DFT results

Crystal & Space group & Functional & Result \\
\hline
La2Cu4Ge3As & P4mm & DFT (r2SCAN) & partial DOS of As 4p states at E$_{F}$ per eV and As atom 0.12 \\
Ag3CrS4 & Pmn21 & DFT (r2SCAN) & partial DOS of Ag 4d states at E$_{F}$ per eV and Ag atom 0.18; partial DOS of Cr 3d states at E$_{F}$ per eV and Cr atom 1.01; partial DOS of S 3p states at E$_{F}$ per eV and S atom 0.45 \\